First-principles data

| Compound | Symmetry | Case | Method | Volume [Å³ per atom] |
|---|---|---|---|---|
| Nb2TlCsO7 | P4/mmm | P = 8 GPa | PET-OMAD-S (machine-learned potential) | 14.1 |
| ZrSi2O6 | C2 | uniaxial strain ∥ [100]: +1% | RPBE | 16.4 |
| SnHfCaSrO6 | F-43m | - | DFT (PBEsol) | 13.4 |
| InAlGaScO6 | R3 | uniaxial strain ∥ [0001]: -1.5% | SevenNet-0+D3(BJ) (machine-learned potential) | 10.6 |
| Zn4PbS5 | I-4m2 | - | MACE-MPA-0 (machine-learned potential) | 22.7 |
| VMnP2 | P-3m1 | - | PET-OMat-S (machine-learned potential) | 12.8 |
| ordered Sn0.25Ge0.25Si0.5O2 | Pmmm | uniaxial strain ∥ [010]: +0.8% | rigid-ion Morse (force field) | 9.6 |
| Sn2Cd3Ag3 | Pmm2 | - | DFT (PBEsol) | 20.7 |